Computed values

- TbHg (110) deposited on LiNbO₂ (0001), fit 2: r2SCAN+rVV10 with HSE06 band edges (remark: this method failed a lab check: a barrier's change between two metals on one substrate; 4f levels left out) electron barrier 1.10 eV, hole barrier 1.26 eV